Calculated properties

ellisite (Tl3AsS3); HSE06; theoretical bandgap 1.72 eV
LuOs2Ge2 (I4/mmm, No. 139); r2SCAN; formation energy -0.36 eV per atom